First-principles data

When the reaction CH3NH* → CH2NH* + H* on Al-terminated NiAl(100) is calculated with optB88-vdW//rev-vdW-DF2 (remark: not checked against measurements), the reaction energy with each species adsorbed separately is -0.22 eV.
When N$_{2}$O* → NO* + N* on Ru(0001) with 1.3 2,4-dimethylpentadienyl ligands per nm² preadsorbed (1.59 nm² cell, dmpd: 2,4-dimethylpentadienyl) is calculated with RPBE//rev-vdW-DF2 (remark: not checked against measurements), the reaction energy with each species adsorbed separately is -2.17 eV.
We ran RPBE//rev-vdW-DF2 on the surface dissociation step Hf(NH$_{3}$)I* + * → Hf(NH$_{3}$)* + I* on Hf/N-terminated HfN(100) (remark: this method puts whole depositions too far uphill) and found that its reaction energy with each species adsorbed separately is 0.45 eV.
When the reaction Cu(hfac)(vtms)* → Cu(vtms)* + hfac* on Al/Cu-terminated η2-CuAl(001) (axes b < c < a) (hfac: hexafluoroacetylacetonate, vtms: vinyltrimethylsilane, SiC5H12) is calculated with rev-vdW-DF2 (remark: this method puts whole depositions too far uphill), the reaction energy with each species adsorbed separately is -0.39 eV.
We ran rev-vdW-DF2 on the dissociation step *CH$_{3}$OH → *CH$_{3}$ + *OH on the (100) facet of Ir (remark: not checked against measurements) and found that its reaction energy with each species adsorbed separately is -0.68 eV.
When the surface reaction Al(C$_{2}$H$_{5}$)$_{3}$F* + ZrF$_{3}$* → Al(C$_{2}$H$_{5}$)$_{2}$F* + Zr(C$_{2}$H$_{5}$)F$_{3}$* on Al-terminated D0_23-ZrAl$_{3}$(110) is calculated with optB88-vdW//rev-vdW-DF2 (remark: this method puts whole depositions too far uphill), the reaction energy with each species adsorbed separately is -0.80 eV.
When the conversion of surface-bound Si$_{2}$H$_{6}$ to surface-bound SiH$_{3}$SiH$_{2}$ and one H adatom on Mo(110) with acac preadsorbed at an areal density of 2.3 nm⁻² (1.75 nm² cell, acac: acetylacetonate) is calculated with optB88-vdW//rev-vdW-DF2 (remark: not checked against measurements; it may split as it lands; an adsorbed state may be short-lived; the layer has a lower arrangement that the search missed), the reaction energy with each species adsorbed separately is -1.03 eV.
When SiCl$_{2}$SiCl$_{3}$(ads) → SiCl$_{3}$(ads) + SiCl$_{2}$(ads) on mixed-terminated (Si/Ti) Ti$_{5}$Si$_{3}$(0001) is calculated with r²SCAN+rVV10//rev-vdW-DF2 (remark: not checked against measurements; run without spin, with rev-vdW-DF2's change with spin added; the program warned about an electronic state), the reaction energy with each species adsorbed separately is -2.16 eV.
When the reaction Al(CH3CH(CH2)CH3)2* → Al(CH3CH(CH2)CH3)* + CH3CH(CH2)CH3* on Al/Cu-terminated θ-CuAl2(101) is calculated with optB88-vdW//rev-vdW-DF2 (remark: this method puts whole depositions too far uphill), the reaction energy with each species adsorbed separately is 0.10 eV.
We ran RPBE//rev-vdW-DF2 on bond cleavage in adsorbed SiClN(C(CH$_{3}$)(NCH(CH$_{3}$)$_{2}$))(CH(CH$_{3}$)$_{2}$) yielding the adsorbates SiN(C(CH$_{3}$)(NCH(CH$_{3}$)$_{2}$))(CH(CH$_{3}$)$_{2}$) and Cl on CoSi$_{2}$(110) with mixed Co/Si termination (remark: not checked against measurements) and found that its reaction energy with each species adsorbed separately is -0.96 eV.
When the reaction Sn (adatom) + Si (top layer) → Sn (top layer) + Si (adatom) (an adatom's exchange into the top layer) on Si$_{0.75}$Ge$_{0.25}$ (001) 2x1, clean, fully strained to Si, in-plane strain −1.0% (surface supercell of 2.36 nm²) is calculated with RPBE//r²SCAN+rVV10 (remark: not checked against measurements; one random arrangement of the alloy), the energy of reaction is 0.25 eV.
We ran HSE06-D3(BJ)//r²SCAN+rVV10 on the etch step (*Si)SiCl3 + Br(g) → *Si• + SiBrCl3(g) (Br• breaking the last Si-Si back bond; once the site has reacted with 2 Cl2) on (2×1)-reconstructed Si(100) carrying one Cl on every dimer atom (cell area 1.18 nm²) (remark: not checked against measurements; includes the strain of a crowded layer; its electronic state is in doubt; without the halogen atom's spin-orbit coupling) and found that its energy of reaction from the isolated reactants to the adsorbed products, without desorption is -3.99 eV.